## α-AlF3(11-20), ligand transfer F* + Si(CH3)4 → CH3* + SiF(CH3)3, which hands CH3 to a top Al atom (originally bonded to 5 F), 1.39 nm² cell
RPBE//r2SCAN+rVV10 results
remark: r2SCAN+rVV10 missed its lab check on barriers
intrinsic activation energy (relative to the adsorbed reactant): 1.47 eV
transition-state energy relative to the separated reactants: 1.64 eV
E_a,rev (from the adsorbed products): 1.16 eV
maximum energy climb along the path through desorption, from any state to a later one: 1.64 eV

## Mo solute at the (10-12)[1-210] STGB in hcp Ru, substituting for Ru, 5.84 solute atoms per nm²
PBEsol + Landauer transport results
remark: the same calculation in r2SCAN missed its lab check on pure metals' clean boundaries; may not be converged
solute-induced increase in specific grain boundary resistance: -0.008 fΩ m²
area-normalized resistance: 0.536 fΩ m²
mean reflection coefficient for electrons: 48.1 %
area-normalised Landauer conductance, G/A: 0.8979 ×10¹⁵ S/m²

## Ni in place of one Si atom in the top plane of the Si-terminated MnP-type RhSi(011) surface, axes b < a < c
rev-vdW-DF2 results
Ni height above the topmost atoms of the clean surface: 0.23 Å
off-centre displacement of the nickel atom: 0.29 Å
nearest-neighbor Ni–Si distance: 2.37 Å
nearest-neighbor Ni–Rh distance: 2.49 Å
Bader charge on Ni: 0.03 e
largest atomic displacement in the host lattice: 0.16 Å

## (0001)-cut slab of B4 (wurtzite, P63mc) ZnO with 2 cationic layers and vacuum on both sides, 2×2 cell, with 1 × (O²⁻ added on the positive face and O²⁻ taken off on the negative face) per 36 Å² cell, faces named by its polarization as cut
r2SCAN+rVV10 results
remark: not checked against measurements; the film left that phase as it relaxed, and what it became depends on the search; the phase may yet survive in DFT
average M–O_3c bond length on the positive polar face: 1.87 Å
average net atomic charge (Bader) of oxygen with 3 cation neighbors at the polarization's positive face: -1.24 e
average M–O_4c bond length on the positive polar face: 1.98 Å
average net atomic charge (Bader) of oxygen with 4 cation neighbors at the polarization's positive face: -1.27 e

## α-Ga2O3 (space group R-3c), Sb on Ga's site, charge +2, no free-carrier scattering, averaged over directions
r2SCAN + T-matrix and Boltzmann transport results
remark: this method missed its lab check on dopants that give free carriers; the defect's scattering is probably a little low
k_L (300 K, defect conc. 1e17 cm⁻³): 16.3 W/(m K)
k_L (300 K, defect conc. 1e18 cm⁻³): 16.3 W/(m K)
k_L (300 K, defect conc. 1e19 cm⁻³): 16.2 W/(m K)
phononic thermal conductivity at 300 K with 1 × 10²⁰ defects per cubic centimeter: 15.3 W/(m K)
κ_ph (T = 300 K, n_def = 1 × 10²¹ cm⁻³): 11.0 W/(m K)

## (0001) surface of β-Si3N4 bearing 6.0 NH2 and 6.0 NH per nm², recoil ejection of Si(NH2) from the surface, kick along the outward normal to the group Si(NH2) as a whole, which has 3 Si-N bonds to the surface and whose Si lies 2.27 Å below the highest atom, 1.50 nm² cell at 0 K, one trajectory after a recoil of 22.62 eV
r2SCAN molecular dynamics results
restoring force on the Si(NH2) group at t = 5.4 fs: 7.45 eV/Å
restoring force on the Si(NH2) group at t = 10.84 fs: 9.39 eV/Å
restoring force on the Si(NH2) group at t = 17.65 fs: 8.65 eV/Å
restoring force on the Si(NH2) group at t = 25.56 fs: 4.81 eV/Å
restoring force on the Si(NH2) group at t = 35.01 fs: 3.54 eV/Å
restoring force on the Si(NH2) group at t = 45.03 fs: 2.35 eV/Å

## adsorbed cyclo[C(CH2CH3)(SiCl3)CHCHCHCH] on the Si-terminated IrSi(011) surface (axes b < a < c)
detailed balance with unit sticking on optB88-vdW//rev-vdW-DF2 results
remark: the same calculation in rev-vdW-DF2 missed its lab check on binding energies
log10(k_des/s⁻¹) at 200 °C: 1.1
log10(k_des/s⁻¹) at 300 °C: 4.4
log10(k_des/s⁻¹) at 400 °C: 6.6

## a free-standing (011) film of 4 cation layers cut from polar orthorhombic (Pca21) Hf0.5Zr0.5O2, polar axis c, Hf and Zr in alternate planes, with 3 H2O taken up on each face and 1 × (H⁺ taken off on the positive face and H⁺ added on the negative face) per 37 Å² cell
HSE06 on r2SCAN+rVV10 geometries results
remark: not checked against measurements; sensitive to the arrangement of H; the k-mesh can miss a band edge
EA (bulk band edge, positive polar face): 1.96 eV
electron affinity E_vac − E_C (bulk E_C, surface with negative bound polarization charge): 1.04 eV

## bare (110) face of tungsten, reaction HfCp(NMe2)3 → C11H22HfN3* + H* (by C-H scission; HfCp(NMe2)3 = (cyclopentadienyl)tris(dimethylamido)hafnium) at a full inhibitor layer of 1-hexyne (bound by BuCCH → C6H9* + ½ H2; 5.4 per nm²), less one molecule per cell,, 1.48 nm² cell
r2SCAN+rVV10 results
remark: not checked against measurements; an unconfirmed saddle
transition-state energy relative to the separated reactants: 1.79 eV
E_a from the adsorbed state: 2.45 eV
inhibitor-induced shift in transition-state energy (inhibited minus uninhibited surface, each at its best site): 5.00 eV

## reaction InH2(NH3)(g) + e⁻ → InH(NH3)(g) + H⁻(g)
PBE0-D3(BJ)//ωB97X-D3(BJ) results
remark: not checked against measurements
thermodynamic threshold (T = 0 K): 1.04 eV

## silylated α-cristobalite SiO2(101) (OSiMe3 coverage 2.4 nm⁻², OH coverage 2.4 nm⁻²), band of the symmetric Si-C stretch of CH3 bonded to Si (mixed with the motion of the slab's own bonds; 4 modes per cell), 1.6 nm² cell
rev-vdW-DF2 results
remark: such values missed their lab check in r2SCAN+rVV10; one of several forms of this termination; less sure, as it couples to atoms that were held
intensity-weighted ⟨ν̃_harm⟩: 582 cm^-1

## clean (100) surface of MgO following HF adsorption to a coverage of 2.8 molecules/nm², reaction HF(g) → HF(surface, split or whole), 1.41 nm² cell
RPBE//r2SCAN+rVV10 results
remark: not checked against measurements; a rebuilt layer, which a real surface needn't reach
average ΔE of reaction over the coverage range from zero to the present coverage: -1.08 eV
interval-averaged reaction energy (coverage from 0.7/nm² to the current coverage): -1.22 eV

## amorphous In-Ga-Zn-O (In:Ga:Zn = 1:3:6), O atom (neighbours Ga at 1.85 Å (which has 4 O), Zn at 2.01 Å (4 O), Zn at 2.04 Å (3 O), Zn at 2.29 Å (4 O); 3.11 Å from the defect) at an O vacancy (charge 0; the missing O was bonded to 1 In and 2 Zn; nearest metals Zn at 1.6 Å, Zn at 1.7 Å, In at 1.9 Å, Zn at 3.0 Å and Zn at 3.0 Å)
r2SCAN with half a core hole results
remark: such values missed their lab check; a learned potential made the glass
O K-edge XANES onset shift (same atom, with defect minus without): -0.32 eV
O K-edge XAS spectral centroid relative to that of the same atom in the absence of the defect: -0.16 eV

## diniobium carbide (Nb2C) (space group P-3m1), r2SCAN structure
HSE results
remark: the lattice has imaginary phonons at 295 K in one or more functionals
areal ballistic conductance for transport normal to the (0001) plane: 0.334 ×10¹⁵ S/m²
areal ballistic conductance for transport normal to the (10-10) plane: 0.303 ×10¹⁵ S/m²
areal ballistic conductance for transport normal to the (11-20) plane: 0.300 ×10¹⁵ S/m²
areal ballistic conductance for transport normal to the (10-11) plane: 0.317 ×10¹⁵ S/m²

## perovskite-phase SrHfO3 with 1 gallium and 1 tantalum co-substituted for hafnium in every 8 formula units, lowest arrangement found, stress-free, space group P-1
DD-PBE0 on r2SCAN+rVV10 geometries results
remark: not checked against measurements
calculated E_g: 5.57 eV

## gaseous Hf(EtCp)(NMe2), name: (dimethylamido)(ethylcyclopentadienyl)hafnium
PBE0-D3(BJ)//ωB97X-D3(BJ) results
remark: not checked against measurements
vertical IE: 5.88 eV
adiabatic IE with rearrangement upon ionization: 5.00 eV
electron affinity (vertical): 0.26 eV
AEA: 0.31 eV
vertical detachment energy of the anion: 0.33 eV

## 4H-SiC (space group P63mc), interstitial B, net spin 0 μB at charge +1 and 1 μB at charge 0, in a metastable form at charge +1
HISS results
remark: one charge is never the lowest (negative U)
configuration coordinate displacement ΔQ for the +1/0 transition: 1.03 amu^½ Å
largest shift in atomic position between the relaxed +1 and 0 charge states: 0.19 Å

## Magnéli phase V5O9
rev-vdW-DF2 results
remark: open d shells are described poorly without a U
nearest-neighbor O-O distance: 2.544 Å
minimum O-V distance: 1.796 Å
nearest-neighbor V-V distance: 2.768 Å

## bare Ge(001)-2×1 surface, reaction Sn (adatom) + Ge (top layer) → Sn (top layer) + Ge (adatom) (an adatom's exchange into the top layer), 2.56 nm² cell
HSE06-D3(BJ)//r2SCAN+rVV10 results
remark: not checked against measurements
reaction energy ΔE: 0.22 eV
ΔE to the best-site product found: 0.11 eV

## an adlayer of (CH3)3CN on Si-terminated Mo5Si3(110), 1.01 nm² cell
RPBE//rev-vdW-DF2 results
remark: not checked against measurements; the surface itself rearranges; a forced packing, past saturation
adlayer formation energy per adsorbate at 5.0 nm⁻², from CH4(g), NH3(g) and H2(g): 5.37 eV

## A15 Ta3Sb, r2SCAN structure
PBEsol + Boltzmann transport with a constant mean free path results
remark: the same calculation in r2SCAN missed its lab check
normal Hall coefficient at 295 K (low field, negative for n-type conduction): 4.37 ×10⁻¹⁰ m³/C

## Mo(110) with adsorbed AlHBr
r2SCAN+rVV10//rev-vdW-DF2 results
remark: the same calculation in rev-vdW-DF2 missed its lab check; a bond is so stretched that an adsorbate may be little more than its pieces; some starts fell apart, so it may be short-lived
formation energy referenced to solid aluminum and HBr gas: -3.02 eV

## amorphous In-Ga-Zn-O (In:Ga:Zn = 2:3:1), In atom (neighbours O at 2.17, 2.18, 2.19, 2.21 and 2.36 Å; H at 1.98 Å; nearest metal In at 2.98 Å; 1.98 Å from the defect) at an O vacancy holding one H (charge 0; as H on metal; the missing O was bonded to 1 In and 2 Ga; nearest metals Ga at 1.8 Å, Ga at 1.9 Å, In at 2.2 Å, Ga at 3.5 Å and Ga at 3.8 Å)
r²SCAN results
remark: a learned potential made the glass; this form is never the stable one in HSE06
N_s↑ − N_s↓ in the atom's PAW sphere: 0.007 electrons
p-electron spin moment of the atom within its PAW sphere: 0.009 electrons
d-orbital spin population in the atom's PAW sphere: 0.003 electrons

## non-crystalline Al2O3 with 7.2 surface OH groups per square nanometer, Mo(CO)6 adsorbed on a full inhibitor layer of 1,3-dimethylimidazol-2-ylidene (bound by IMe → IMe*; 0.9 per nm²), 1.11 nm² cell
r2SCAN+rVV10 results
remark: not checked against measurements; one patch of a glass that a learned potential made; the slab has a lower form
molecular adsorption energy (negative if bound): -0.87 eV